DFT results

B2 NiBe by DFT-PBE -> volume 8.9 Å³/atom